Within r²SCAN+rVV10, C30H18O6 [P-1, No. 2] is found to have an electron mass (at 2° from c) of 2.2 m_e, an electron mass (at 13° from a) of 9.2 m_e and an electron mass (at 7° from the normal to the ac plane) of 37 m_e. Within r²SCAN+U, Fe2V3O8 [Cmc21, No. 36] is found to have a log moment slope with log volume of 0.13 and a hydrostatic bulk modulus of 167 GPa.